First-principles data

With DFT-r2SCAN, we obtain for AlRhLa [Pnma] a Fermi-level density of states of 0.57 per eV per atom.